Computed values

Q: What does ωB97M-V/SMD//B3LYP-D4 give for TS2 for Y–O bond cleavage in Y(OH)F(H2O)-OY(OH)2(H2O) (Y2O3 cluster model) by aqueous HF2⁻ (3 further explicit waters, etchant at 1 mol/L, a path on which the metal first binds the new group; at this point: Y-F forms)?
A: The Y-F Wiberg bond order (forming bond) is 0.10.

Q: What does binary-encounter-Bethe (BEB) theory on G0W0 levels//ωB97X-D3(BJ) give for gaseous ZrOI2 (name: diiodooxozirconium) (remark: not checked against measurements)?
A: The total electron-impact ionization cross section at 100 eV is 15.6 Å², the total electron-impact ionization cross section at 200 eV is 11.7 Å², the total electron-impact ionization cross section at 500 eV is 6.65 Å² and the total electron-impact ionization cross section at 1000 eV is 3.98 Å².

Task: estimate the LAK on r²SCAN geometries result for a Ga atom (bonded to 4 O; 3.05 Å from the defect) at an O vacancy (charge +2; the missing O was bonded to 3 Ga; nearest metals Ga at 2.1 Å, Ga at 2.1 Å, Ga at 2.2 Å, Ga at 3.1 Å and Ga at 3.1 Å) in amorphous Ga2O3 (a-Ga2O3) (remark: such values missed their lab check; a learned potential made the glass).
Answer: quadrupole coupling C_Q of ⁷¹Ga -23.2 MHz

Q: What does RPBE on r²SCAN geometries give for Cd migration by the vacancy mechanism in Mo3Al (Pm-3n) (on Mo's site, paired with a vacancy of Mo, rich limits set by the pure elements or spontaneous vacancies, ignoring other compounds) (remark: the same calculation in r2SCAN missed its lab check; an upper bound; diffusion in real samples may be far faster)?
A: The activation energy of diffusion with equilibrium vacancies (Mo-rich) is 5.27 eV and the activation energy of diffusion with equilibrium vacancies (Al-rich) is 4.97 eV.

Q: What does PBEsol on HSE06 geometries give for the Ga_Sn–H_i complex in cassiterite (SnO2) (charge +1, spin 1/2, about C1 symmetry, nucleus: Sn with 6 O at 2.03 to 2.22 Å, 4.9 Å from the atom with the most spin) (remark: the isotropic part lacks core polarization)?
A: The isotropic ¹¹⁹Sn hyperfine coupling a is 13.5 MHz and the axial ¹¹⁹Sn hyperfine coupling b (A∥ = a + 2b) is -0.41 MHz.

Task: estimate the transition-state theory on ωB97M-V//r²SCAN+rVV10 with a CCSD(T) cluster correction result for the etch step (*O)3SiF + HF(g) + NH3(g) → (*O)2SiF2 + *OH + NH3(g) (HF breaking the Si-O back bond, with NH3 as the proton's relay) on hydroxylated α-cristobalite SiO2(101) surface with a single-silanol density of 4.9 OH/nm² (lateral cell area of 1.63 nm²) (remark: r2SCAN+rVV10 missed its lab check on barriers; the products lie above the transition state).
Answer: log10 of the rate constant of crossing the barrier in s⁻¹ (from the adsorbed state, 25 °C) -5.7, log10 of the rate constant of crossing the barrier in s⁻¹ (from the adsorbed state, 250 °C) 2.2 and log10 of the rate constant of crossing the barrier in s⁻¹ (from the adsorbed state, 600 °C) 6.4

Task: estimate the G0W0@ωB97X-D3(BJ)//ωB97X-D3(BJ) result for gaseous Al2Me6 (name: trimethylaluminium dimer) (remark: not checked against measurements).
Answer: binding energy of occupied level 8 (counted from the highest, with levels of like energy grouped) 14.8 eV, binding energy of occupied level 9 (counted from the highest, with levels of like energy grouped) 15.3 eV, binding energy of occupied level 10 (counted from the highest, with levels of like energy grouped) 21.6 eV, binding energy of occupied level 11 (counted from the highest, with levels of like energy grouped) 22.7 eV and binding energy of occupied level 12 (counted from the highest, with levels of like energy grouped) 23.2 eV

Task: estimate the RPBE result for cubic AlAs (F-43m) (under uniaxial strain perpendicular to (111), in-plane lattice parameters fixed) (remark: not checked against measurements).
Answer: ideal strength in uniaxial strain (first peak of the true stress) 11.8 GPa and engineering tensile strain at the peak stress 15 %

Q: What does TASK give for V_S with NH added near the interface between amorphous Al2O3 and monolayer MoS2 (z = 1.5 Å into the MoS2 monolayer, with z = 0 at interface 1) (remark: one site in one model; the passivant doesn't stay bonded at the defect; the same calculation in HSE06 missed its lab check)?
A: The transition level above valence band of monolayer MoS2 (+2/+1) is 0.24 eV, the transition level above valence band of monolayer MoS2 (+2/0) is 0.15 eV and the transition level above valence band of monolayer MoS2 (+1/0) is 0.07 eV.

Task: estimate the r²SCAN+rVV10 result for a gain peak (mostly the symmetric C-H stretch of CH3 bonded to N) in the infrared difference spectrum (after less before, reacting groups only, field normal to the surface, 20 cm-1 line width) of the step SiMe3(NMe2) → SiMe3* + NMe2* on bare Ge(100), with buckled dimers (p(2×2)) (1.3 nm² cell) (remark: not checked against measurements; the product may have lower forms).
Answer: infrared intensity gained (per cell, as that of one line of the same height) 8.6 km/mol

Q: What does hybrid DFT (HSE06) give for the C_O–Mg_Hf complex in baddeleyite-type HfO2 (defect charge 0, spin quantum number 1, O lattice site coordinated to 3 Hf, ⟨d⟩ = 2.08 Å, point symmetry approx. C1) (remark: such values missed their lab check; the ground state is unsure; not corrected for spin contamination)?
A: The zero-field splitting D (spin-spin part only) is 17266 MHz and the size of the zero-field splitting E (spin-spin part only) is 158 MHz.

Q: What does DFT (PBEsol) give for planar-constrained hexagonal h-AlN with 4.17% of the cations replaced by Zn and 4.17% by Sn (0 GPa, Al44Zn2Sn2N48 quasirandom supercell, single configuration) (remark: not checked against measurements)?
A: The energy relative to the wurtzite phase is 215.4 meV per formula unit.

Task: estimate the DD-PBE0 on HSE06 geometries result for Ni on Zr's site in monoclinic ZrO2 (P21/c) (charge +1, spin 1/2, about C1 symmetry, nucleus: Zr with 7 O at 2.03 to 2.47 Å, 2.47 Å from the atom with the most spin) (remark: not checked against measurements; a lower, rearranged state exists).
Answer: quadrupole coupling eQVzz/h of ⁹¹Zr -52.5 MHz

Q: What does DFT (r2SCAN) give for a Ga atom (bonded to 5 O; to 4 O without the defect; 3.71 Å from the defect) at an O vacancy with one H 4.1 Å away (charge +1; as H on metal; the missing O was bonded to 2 Ga and 1 Zn; the metals nearest to the vacant site are Zn at 2.0 Å, Ga at 2.5 Å, Ga at 3.3 Å, In at 3.6 Å and In at 3.7 Å) in InGaZnO4 in a low-density amorphous state at 4.75 g/cm³ (remark: not checked against measurements; a learned potential made the glass; includes a lasting rearrangement of the glass; without the cell's charged background, about 0.2 eV higher per unit of positive charge; with the core hole its sign may differ)?
A: The initial-state Ga 1s binding-energy shift (relative to its element's mean in the defect-free film) is 0.15 eV and the initial-state Ga 1s binding-energy shift (relative to the same atom without the defect) is 0.05 eV.

Task: estimate the r²SCAN+rVV10 + transition-state theory with a kT/h prefactor result for a dangling bond on an In atom bonded to two P and one O, close to the interface of In-terminated InP(001) with Al2O3 (0.5 Å into the InP from interface 1, the upper cation-terminated (001) face of InP against Al2O3, total charge 0, reaction: In• + HCl → In-Cl + H) (remark: one path at one site in one model; the released atom ends up bonded, not free; a higher saddle may be missing; not checked against measurements).
Answer: log10 of the zero-point-corrected forward rate per second (at 125 °C) 5.6 and log10 of the zero-point-corrected forward rate per second (at 400 °C) 8.8

Q: What does r²SCAN+rVV10 give for perovskite CaTiO3 with 1 Pb for Ca in 8 formula units (stress-free, space group Pm) (remark: not checked against measurements)?
A: The effective coordination number of Pb is 8.9, the largest displacement of Pb from its ideal site is 0.08 Å, the mean bond length of Ti is 1.953 Å, the shortest bond of Ti is 1.899 Å, the effective coordination number of Ti is 5.9 and the largest displacement of Ti from its ideal site is 0.08 Å.